DFT results

Compound & Case & Method & Remark & Thermodynamic charge-state transition energy (+2/0) measured from the valence band top of 4H-SiC [eV] & Thermodynamic charge-state transition energy (+1/0) measured from the valence band top of 4H-SiC [eV] \\
\hline
Si vacancy with added 4 H near the interface of nitrided SiO2 on 4H-SiC(11-20) & interface 1, depth 2.2 Å on the 4H-SiC side & HISS & one site in one model; one charge is only metastable; the same calculation in HSE06 missed its lab check & -0.10 & -0.29 \\